DFT results

WCuAl in Fmmm / r²SCAN+rVV10 / calculated electronic band gap 0.00 eV
In4Al2PAs5 in P3m1, trigonal / r²SCAN / calculated electronic band gap 0.82 eV
L12 Co3Pt / HSE / calculated electronic band gap 0.00 eV
SrPbTi2SnO8 in Cm, monoclinic / SCAN0 / calculated electronic band gap 4.60 eV
HfTeSe in C2/m, monoclinic / rVV10 / calculated electronic band gap 0.00 eV
ordered Mg0.5Zn0.5S0.5Se0.5 in R3m, rhombohedral, under 1 GPa pressure / HSE / calculated electronic band gap 2.80 eV
KZrAsO5 in C2/c / GGA-PBEsol / calculated electronic band gap 3.03 eV
Hf2MnRu in Fm-3m, cubic, fixed Ta2MnRu cell / revTPSS / calculated electronic band gap 0.00 eV
Lu3FeSb in Pm-3m, cubic / LDA / calculated electronic band gap 0.00 eV
ordered Sn0.5Si0.5PbO4 in C2/m, monoclinic, fixed SnGe2SiO8 cell / M05-2X / calculated electronic band gap 7.37 eV
SrGe2Br6 in C2/m, monoclinic / DD-RSH-CAM / calculated electronic band gap 4.02 eV
BaZnO2 in Cmcm, orthorhombic, ε_biax = -0.5% in the (001) plane / M06-SX / calculated electronic band gap 4.22 eV
L12 MnNi3, ε_biax = +1.6% in the (001) plane, all other strains zero / HSE12s / calculated electronic band gap 0.00 eV; vs experiment: unstrained MnNi3 (ordered fcc, Pm-3m): band gap = 0 eV (metallic, no gap)
Rb2KTlI4 in P2/m, monoclinic / HSE / calculated electronic band gap 4.27 eV
tetragonal zircon BiVO4 in I41/amd / GGA-PBEsol / calculated electronic band gap 2.54 eV
AgAl5 in C2/m, monoclinic / r²SCAN / calculated electronic band gap 0.00 eV
BaPAs in P21/m, monoclinic / GGA-PBEsol / calculated electronic band gap 0.00 eV
Ta3NbW2C3 in P3m1, trigonal / WC / calculated electronic band gap 0.00 eV
Al2Te5 in Cmc21, -1% biaxial strain in the (001) plane / r²SCANh+SOC / calculated electronic band gap 1.59 eV
CaGaAlSe2S2 in P21, monoclinic, ε_biax = +1.6% in the (010) plane / HSE / calculated electronic band gap 2.38 eV
rhombohedral WS2, [1-100] axis strained by +2.4%, remaining dimensions unchanged / HSE06+D3(BJ) / calculated electronic band gap 1.36 eV; vs experiment: unstrained WS2 (3R, R3m): optical gap = 2.07 eV
MnFe2 in Cmcm, orthorhombic, ε_biax = -1.2% in the (100) plane / HSE / calculated electronic band gap 0.00 eV
SrPbHf2S6 in Imm2 / HSE / calculated electronic band gap 1.97 eV
Sc3ZnIn3Si2 in P-62m, hexagonal / r²SCAN / calculated electronic band gap 0.00 eV